When VLiRb$_{2}$Se$_{4}$ (Fddd, no. 70) is calculated with HSE06, the computed bandgap energy is 2.07 eV.